Q: What does r2SCAN give for CmCdO$_{2}$ (space group P4/mmm) (remark: doubtful: the cell and its end members may not have kept one structure)?
A: The energy of mixing from CmO and CdO in the Fm-3m structure is -39.19 meV/atom.